DFT results

r2SCAN gives AuCoO2 [R-3m] a formation energy per atom of -0.94 eV per atom.
r2SCAN-L gives Pd substituting for Mo in A15 Mo3Al [Pm-3n] (1 in 24) a density of states within about 0.4 eV of the Fermi energy of 0.550 states/eV per atom.
r2SCAN+rVV10 predicts that the neutral boron interstitial in Nb3WS8 [Cm] (36-atom cell) has a density of states within about 0.4 eV of the Fermi energy of 0.372 states/eV per atom.
vdW-DF-C09 predicts that V3PtN [C2/m] has a density of states within about 0.2 eV of the Fermi energy of 0.847 states/eV per atom.
HISS predicts that the LaPd2Au(001) surface [Pmma] (20.5 Å film) has a density of states within about 0.2 eV of the Fermi energy of 0.292 states/eV per atom.
PBEsol gives the (10-10) surface of CdZn2S2Se [P63mc] (10.3 Å film) an E_vac − E_CBM of 4.14 eV.
r2SCAN+rVV10 gives phosphorus at the selenium position (next to 1 Ti and 2 W) in W2TiMoSe8 [Pmm2] (1 in 16) (remark: doubtful: the average over energy may be far from the value at the Fermi level itself, and can even change the other way) a density of states within about 0.4 eV of the Fermi energy of 0.304 states/eV per atom.
r2SCAN+rVV10 gives Ti2ZrMoSe3S5 [Cm] a theoretical density of 4.454 g/cc, an average nearest-neighbor distance of 2.474 Å, a lattice constant a of 11.92 Å, a length of lattice vector b of 7.006 Å, a c lattice constant of 6.074 Å and a conventional unit cell angle β of 90.94 degrees.
HSE06 predicts that the neutral hydrogen interstitial in CaNi4Al8 [C2/m] (26-atom cell) has a density of states within about 0.4 eV of the Fermi energy of 0.231 states/eV per atom.
PBEsol gives a (110) surface slab of VPd2Cu (about 8 Å thick, with Ni for the outermost Cu) a workfunction of 4.73 eV.
r2SCAN predicts that the YTi2Rh2(100) surface [I4/mmm] (8.4 Å film) has a surface energy γ of 1.79 J/m².
HSEsol predicts that UTcC2 [Pnma] has a calculated band gap of 0.00 eV.
PBEsol gives a neutral Mg vacancy (site 2 of 2) in Mg3Ga2Si3N8 [P-4] (32-atom cell, from the pure elements) a defect formation enthalpy ΔH_f of 6.23 eV.
HISS gives Ni3Ge4 [C2/m] a density of states within about 0.2 eV of the Fermi energy of 0.279 states/eV per atom.
r2SCAN+rVV10 gives rhodium at the iron position in K2FeC4O4 [Fddd] (1 in 4) a M_tot per cell of 1 μ_B and a highest spin magnetic moment among all atomic sites of 0.053 μ_B.
PBEsol gives lead at the tin position in Mg4Au2Sn [R-3m] (1 in 4) a substitution energy of 0.27 eV.